First-principles data

According to rev-vdW-DF2, the band of the symmetric N-C stretch of CH3 bonded to N (mixed with the rock of CH3 bonded to N; Si-N stretch of N bonded to two C and Si; the higher in wavenumber of 2 such; one mode per cell) at the reacting site after the step Hf-O-H* + SiH(NMe2)3 → Hf-O-SiH(NMe2)2* + HNMe2 (earlier: HfCl4 binds at O-H and loses Cl as HCl, then H2O replaces the grafted group's Cl with OH, releasing HCl (three times)) on α-cristobalite SiO2(101) surface with 4.9 single silanol groups per nm² (lateral cell size 1.6 nm²) (remark: the product may have lower forms) has an avg. bond length (stretching bonds) of 1.456 angstrom.

According to PBEsol on r²SCAN geometries, one impact of a neutral 15 eV Ar atom on adsorbate-free Si0.5Ge0.5(100) with p(2×2) dimer buckling (incident along the normal, aimed at a point 0.1 Å from the highest atom, which is Ge, on a line that passes 0.09 Å from Ge at the top and 1.84 Å from Ge 1.7 Å below the top, slab at 0 K) (remark: not checked against measurements; the slab is thin for this impact; not converged with the k-mesh; one trajectory, not a mean) has a net energy change of the relaxed slab plus any departed species at rest, relative to the pristine slab and the free projectile of 2.94 eV.

According to ωB97X-D3(BJ), the exit-channel complex of the gas-phase IrF6 + In(CH3)3 → Ir(CH3)F5 + In(CH3)2F ligand exchange (multiplicity = 4) has a spin density summed over the first reactant's atoms of 2.03.

At the ωB97M-V/SMD//B3LYP-D4 level, the first transition state in the aqueous cleavage of the Hf-N bond of HfF3-NHHf(OH)3 (a cluster model of the oxidised surface of a nitride of Hf) by H2O2 (keeping its O-O bond) (3 further explicit waters, etchant at 1 mol/L, a path on which the metal first binds the new group; at this point: Hf-O forms) shows a Wiberg bond index of the Hf–N bond to the leaving group of 0.54, a q_IAO(central Hf) of 1.92 e, a leaving-nitrogen IAO charge of -0.99 e and a WBI(Hf–O, forming) of 0.08.

At the TASK level, extra O atom at an interstitial site near the amorphous HfO2/amorphous InGa3Zn2O8 interface (5.9 Å into the amorphous InGa3Zn2O8 from interface 1, bonded to 1 Ga + 1 O + 1 Zn at charge 0, bonded to 3 Ga at charge -2) (remark: one site in one model; a metastable level in HSE06; the defect moves or rebonds away from this site; its depth differs with its charge; the same calculation in HSE06 missed its lab check) shows an E(0/-1) − EV, with EV of amorphous InGa3Zn2O8 of 1.07 eV.

According to LAK on r²SCAN geometries, an O atom (bonded to 2 In and 1 Ga; to 2 In, 1 Ga and 1 Zn without the defect; 2.84 Å from the defect) at an O vacancy holding one H (charge -1; as H on metal; the missing O was bonded to 2 In, 1 Ga and 1 Zn; nearest metals In at 1.7 Å, Zn at 2.2 Å, Ga at 2.3 Å, In at 3.1 Å and Ga at 3.4 Å) in amorphous 2:3:1 indium-gallium-zinc oxide (remark: such values missed their lab check; a learned potential made the glass; it may ionize in a larger cell; metals trap two of the electrons, and in HSE06 such forms are almost never as stable as charge +1) has an electric quadrupole coupling constant C_Q of the O-17 nucleus of 5.51 MHz.

According to HISS, an O vacancy near the interface of SiO2 on Si0.5Ge0.5(001) strained to Si (5.7 Å into the amorphous SiO2 from interface 1, total charge +1, reaction: Si-H-Si → Si-Si + H on a nearby anion) (remark: one path at one site in one model; not checked against measurements) has a ΔE‡ (forward) of 2.76 eV.

At the optB88-vdW//rev-vdW-DF2 level, Cl on TaSi2(10-12), Si-terminated and precovered with 15.7 Si adatoms/nm² (simulation cell of 1.53 nm² in the surface plane) (remark: the same calculation in rev-vdW-DF2 missed its lab check on clean surfaces; the surface itself rearranges; the layer rearranges into a lower form than its reference; an adsorbed state may be short-lived; the layer has a lower arrangement that the search missed; the layer is metastable) shows a ΔE_ads (negative for stable adsorption) of -3.75 eV.

At the r²SCAN molecular dynamics level, a PKA on the As sublattice of aluminum arsenide (AlAs) [F-43m, no. 216] (PKA bonded to 4 Al, 144-atom supercell, 0 K, recoil along [-0.08 -1 -0.75], 33° from the direction to a bonded neighbor, impact parameter 0.6 Å relative to the As atom 4.0 Å ahead) (remark: not checked against measurements; from the kinematics of one head-on collision with a free atom) shows a threshold H ion energy for any lasting displacement damage of 855 eV, a threshold He ion energy for any lasting displacement damage of 233 eV, a threshold B ion energy for any lasting displacement damage of 102 eV, a threshold F ion energy for any lasting displacement damage of 69.4 eV, a threshold Ar ion energy for any lasting displacement damage of 49.4 eV and a threshold As ion energy for any lasting displacement damage of 44.8 eV.

At the LAK on r²SCAN geometries level, a Zn atom (bonded to 4 O; 3.18 Å from the defect) at an O vacancy with one H 2.1 Å away (charge -1; as H on metal; the missing O was bonded to 1 In, 1 Ga and 1 Zn; the metals nearest to the vacant site are Zn at 1.5 Å, Ga at 1.6 Å, In at 2.4 Å, Ga at 3.1 Å and Zn at 3.3 Å) in amorphous 1:3:2 indium-gallium-zinc oxide (remark: such values missed their lab check; a learned potential made the glass; the structure isn't a minimum in HSE06; metals trap two of the electrons, and in HSE06 such forms are almost never as stable as charge +1) shows a QCC C_Q for Zn-67 of 20.3 MHz.

At the hybrid DFT (HSE06) level, the Fe_i defect in ferroelectric lithium tantalate [R3c, no. 161] (chemical potentials referenced to the elemental phases) (remark: a lower state may be missing; an unsure finite-size correction; a hybrid suits this metal reservoir poorly; not checked against measurements) shows an E_form at the VBM (q = +6) of -11.43 eV.

At the RPBE ΔSCF on r²SCAN+rVV10 geometries level, an N atom (in C6H18N3Ti; bonded to 2 C and Ti) of the adsorbed product of the step Ti(NMe2)4 → Ti(NMe2)3* + NMe2* on adsorbate-free Ir (111) facet (at a coverage of 0.98/nm²) (remark: not checked against measurements; the product may have lower forms; the hole is probably overscreened in this small cell) shows a N 1s binding energy shift with respect to N bound to 2 C and one Ti in gas-phase TDMAT (work function of the adsorbate-free surface added) of 0.37 eV.

At the PBE0-D3(BJ)//ωB97X-D3(BJ) level, the pre-reactive complex for the protonolysis reaction WO(OH)3F + H2O → WO(OH)4 + HF in the gas phase (singlet state) (remark: not checked against measurements) shows a ΔH(298 K) relative to separated reactants of -43.7 kJ mol⁻¹.

At the ωB97M-V/SMD//B3LYP-D4 level, the aqueous oxidation of the Si-Si bond of SiH(NH2)2-SiH3 (a cluster model of silicon-rich nitride) by H2O2 (stepwise oxidation mechanism, 3 additional explicit waters, etchant concentration 1 mol/L) (remark: this method missed its lab check) shows a Gibbs free energy of association of the separated reactants into the reactant complex at 25 °C of 22.3 kJ mol⁻¹, a G_rel of the intermediate (adduct, 25 °C, separated reactants as reference) of -11.6 kJ mol⁻¹, a ΔG(TS2) vs. separated reactants (Si–O formation, Si–Si and O–O scission, H transfer, 25 °C) of 26.3 kJ mol⁻¹ and a relative Gibbs energy of the post-reaction complex (25 °C, separated reactants as zero) of -565.9 kJ mol⁻¹.

According to r²SCAN+rVV10//rev-vdW-DF2, CH2CHCH2 adsorbed on Al/Cu-terminated θ-CuAl2(101) (remark: the same calculation in rev-vdW-DF2 missed its lab check; the surface itself rearranges) has a formation energy with CH4(g) and H2(g) as reference states of 2.86 eV.

According to optB88-vdW//rev-vdW-DF2, NO(ads) on Rh(111) (1.9 CH3C5H4/nm² preadsorbed) (simulation cell of 1.57 nm² in the surface plane) (remark: the same calculation in rev-vdW-DF2 missed its lab check on clean surfaces) has a ΔE_ads (negative for stable adsorption) of -2.72 eV.

According to ωB97X-D3(BJ), the exit-channel complex of the gas-phase Ta(CH3O)5 + SiH2Cl2 → Ta(CH3O)4Cl + SiH2ClOCH3 ligand exchange (singlet state) has a d(Si–O) for the bond formed by the reaction of 1.73 angstrom and a Si-O Mayer bond order (bond formed by the reaction) of 0.79.

At the hybrid DFT (HSE06) level, the S_N–V_B complex in boron nitride (BN) [F-43m, no. 216] (charge -1, spin 1/2, about C3v symmetry, nucleus: S with 3 B at 1.84 Å, part of the defect and with the most spin) shows a ³³S quadrupolar coupling constant CQ of -7.14 MHz, a η of 0.00, a ∫(ρ↑ − ρ↓) dV over the atom's Voronoi cell of 0.325 electrons, a s-orbital spin population in the atom's PAW sphere of 0.083 electrons, a Np↑ − Np↓ in the atom's PAW sphere of 0.222 electrons and an atomic d spin population ρd (PAW sphere) of -0.005 electrons.

According to DFT (r2SCAN), polar orthorhombic (Pca21) ZrO2 with Gd on 12.5% of the cation sites and compensating vacancies on 3.12% of the O sites (clamped to the polar phase's (001) plane at -2% biaxial strain, in its own lowest orientation, one quasi-random Zr28Gd4O62 cell) (remark: not checked against measurements) has an excess energy over the monoclinic thin film of 3.8 meV per formula unit.

At the RPBE//r²SCAN+rVV10 level, the etch step SF6(g) → 2 F (each on 2 Ni) + SF4 (on 2 Ni), where the SF4 is held only through its F, with no bond from its S to the surface (SF6 breaking its S-F bond) on Ni(100) at zero adsorbate coverage (lateral cell area of 0.96 nm²) (remark: not checked against measurements) shows a barrier height measured from the adsorbed state of 0.43 eV, a transition-state energy relative to the separated reactants of 0.61 eV, an Eb,rev of 2.30 eV and a max_(i<j) (Ej − Ei) along the reaction path of 0.61 eV.

According to r²SCAN+rVV10, a wurtzite-phase Zn0.67Mg0.33O (0001) layer between two grounded B-terminated TiB2 (0001) contacts (abrupt-interface single-domain slab with 8 cation planes, minority cations forming ordered zigzag chains, film lattice imposed in plane on AlB2-type TiB2) (remark: this method missed its lab check; the electrode is strained by up to 7.3%; an electrode reconstructed; carriers spilled into the film in r2SCAN+rVV10, so barriers and fields reflect a pinned band edge, not the interface; includes any change in the interface's bonding) has an n-type SBH difference between polarization states (away from minus toward the electrode) of -2.38 eV and an effective screening length λ of -0.113 angstrom.

According to harmonic transition-state theory on RPBE//rev-vdW-DF2, the cleavage of SiH4* into SiH3* and H* on the (100) face of Co/Si-terminated CoSi predosed with 3.2 Me-amd per square nanometre (1.56 nm² cell, Me-amd: N,N'-dimethylacetamidinate) (remark: the layer has a lower arrangement that the search missed) has a log10 of the reactive uptake coefficient at 300 °C, excluding site blocking by the layer of -9.5.

At the DFT (LDA) level, polar orthorhombic (Pca21) Hf0.5Zr0.5O2 ((101) film at -1% biaxial strain, one quasi-random Hf16Zr16O64 cell, uniform polarization reversal with the polar and spacer layers swapping roles) (remark: not checked against measurements) shows an activation barrier for ferroelectric switching of 79.2 meV per formula unit and a switched charge density along c divided by two (Ps) of 58.8 μC/cm2.

According to hybrid DFT (HSE06), the As_N–Cd_Ga complex in alpha-gallium nitride (charge 0, spin 1/2, about Cs symmetry, nucleus: Ga with 3 N at 1.92 to 1.94 Å and 1 As at 2.28 Å, 2.28 Å from the atom with the most spin) has an e²qQ/h for ⁶⁹Ga of 17.8 MHz, a η of 0.42, a ∫(ρ↑ − ρ↓) dV over the atom's Voronoi cell of 0.008 electrons, a s-orbital spin population in the atom's PAW sphere of -0.002 electrons, a Np↑ − Np↓ in the atom's PAW sphere of -0.002 electrons and an atomic d spin population ρd (PAW sphere) of 0.005 electrons.